First-principles data

With r²SCAN, we obtain for B5N4P in Imm2 a formation energy per atom of -0.8 eV per atom.
Calculations on LiScPb2O6 in R3 with MACE-MPA-0 (machine-learned potential) yield a formation energy per atom of -1.8 eV per atom.
Calculations on Ni2CuGa in P4/mmm with r2SCAN+rVV10 yield a formation energy per atom of -0.3 eV per atom.
Calculations on Zn2LaCu in F-43m with HSE06 (remark: doubtful: it includes the strain energy of another functional's geometry) yield a formation energy per atom of -0.2 eV per atom.
Calculations on Ta2CN in P3m1 with PET-OMat-S (machine-learned potential) yield a formation energy per atom of -0.4 eV per atom.
With r2SCAN+D3(BJ)-ATM, we obtain for MgCdZn2S4 in Amm2 a formation energy per atom of -1.1 eV per atom.
Calculations on Y8Si5C in I-4 with PET-OMat-S (machine-learned potential) yield a formation energy per atom of -0.6 eV per atom.
With HSE06, we obtain for TiHf2Nb3C3 in R3 a formation energy per atom of -0.7 eV per atom.
With LDA, we obtain for Sn3Si4C3 in Cm a formation energy per atom of 0.4 eV per atom.
Calculations on KHClI in Pm with SCAN+rVV10 yield a formation energy per atom of -1.2 eV per atom.
Calculations on Cu2Hg2In2Te3S3 in P1 with PBEsol+D3(BJ) (remark: doubtful: it includes the strain energy of another functional's geometry) yield a formation energy per atom of -0.2 eV per atom.
With rVV10, we obtain for Y3B2 in R-3m a formation energy per atom of 0.1 eV per atom.
With r²SCAN, we obtain for AgZn2Ga in R3m a formation energy per atom of 0.0 eV per atom.
Calculations on YHfCu4 in P4/mmm with PET-OMAD-S (machine-learned potential) yield a formation energy per atom of -0.1 eV per atom.
Calculations on In6Te5S in Cm with r2SCAN+D3(BJ) yield a formation energy per atom of -0.5 eV per atom.
With r²SCAN, we obtain for MgIr2 in Fd-3m a formation energy per atom of -0.2 eV per atom.
With OFR2, we obtain for Ag2CuZn in P4mm a formation energy per atom of 0.0 eV per atom.
Calculations on Lu4O in Pm-3m with r²SCAN yield a formation energy per atom of -1.1 eV per atom.
Calculations on Mg2Y2CuAu3 in I4mm with HSE06 yield a formation energy per atom of -0.6 eV per atom.
Calculations on In4BSb5 in R3m with r2SCAN+SOC (remark: doubtful: it includes the strain energy of another functional's geometry) yield a formation energy per atom of 0.0 eV per atom.
Calculations on Ba5Sb4 in Cmce with MS-PBEl yield a formation energy per atom of -1.1 eV per atom.
Calculations on TaRu2Al3 in P4mm with PBEsol yield a formation energy per atom of -0.5 eV per atom.
With SCAN, we obtain for GeZr3C3Sn in Pmm2 (remark: doubtful: it includes the strain energy of another functional's geometry) a formation energy per atom of -0.1 eV per atom.
Calculations on Ir5Al3 in Cmmm with optB86b-vdW (remark: doubtful: it includes the strain energy of another functional's geometry) yield a formation energy per atom of -0.6 eV per atom.
Calculations on Y4GaAs5 in Imm2 with PBEsol yield a formation energy per atom of -0.8 eV per atom.
Calculations on ordered Sn0.125Si0.875C in R3m with HSE06 (remark: doubtful: it includes the strain energy of another functional's geometry) yield a formation energy per atom of -0.1 eV per atom.
With r2SCAN+D3(BJ)-ATM, we obtain for CaMgVI6 in P312 a formation energy per atom of -1.5 eV per atom.
With AM05, we obtain for MnCo2Pd in P4mm a formation energy per atom of 0.1 eV per atom.
Calculations on CaYZn2Ge2 in P-3m1 with PBEsol yield a formation energy per atom of -0.6 eV per atom.
With r2SCAN+SOC, we obtain for Ti5Ir4Al in P4/mmm a formation energy per atom of -0.8 eV per atom.
With PBEsol, we obtain for Ir2CuNiAl4 in C222 a formation energy per atom of -0.7 eV per atom.
With LAK, we obtain for BaMgSi in P4/nmm a formation energy per atom of -0.4 eV per atom.